DFT results

HfSTe (No. 160); r²SCAN; energy of formation -1.2 eV per atom
Mg2ScVO6 (No. 9); r²SCAN+rVV10 (remark: doubtful: it includes the strain energy of another functional's geometry); energy of formation -3.0 eV per atom
MgHgSe2 (No. 160); r²SCAN; energy of formation -0.8 eV per atom
NaTlIn2C2 (No. 187); PBE; energy of formation 0.8 eV per atom
CaCd2ZnO4 (No. 8); MACE-MPA-0 (machine-learned potential); energy of formation -1.7 eV per atom
Cd3STe2 (No. 156); PET-OMat-S (machine-learned potential); energy of formation -0.5 eV per atom
ReTcB4 (No. 12); MACE-MPA-0 (machine-learned potential); energy of formation -0.4 eV per atom
Cd3Zn3S5Te (P3m1); PBE (remark: doubtful: it includes the strain energy of another functional's geometry); energy of formation -0.7 eV per atom
TiWMoSi6 (Fmm2); MACE-MPA-0 (machine-learned potential); energy of formation -0.5 eV per atom
HfSi3O8 (No. 156); MACE-MPA-0+D3(BJ) (machine-learned potential); energy of formation -3.0 eV per atom
Bi2Os2O7 pyrochlore; PBEsol; energy of formation -1.1 eV per atom
GaAlAs2 (No. 8); PBE; energy of formation -0.4 eV per atom
W3Nb3PtAg (No. 47); PBEsol; energy of formation 0.1 eV per atom
CsNaH2O2 (No. 6); PBE (remark: doubtful: it includes the strain energy of another functional's geometry); energy of formation -1.2 eV per atom
CrVO4-type PVO4 (Cmcm); PBE+U; energy of formation -2.7 eV per atom
SrPbZr2O6 (No. 38); PBEsol; energy of formation -3.0 eV per atom